## BaSc2P4O14 (P-1, No. 2)
r²SCAN shifted to the HSE06 gap results
refractive index extrapolated to infinite wavelength: 1.61
optical permittivity ε_opt: 2.59
index of refraction at 589 nm: 1.62
double refraction at long wavelengths: 0.027
Δn(589 nm): 0.028
Abbe's number: 65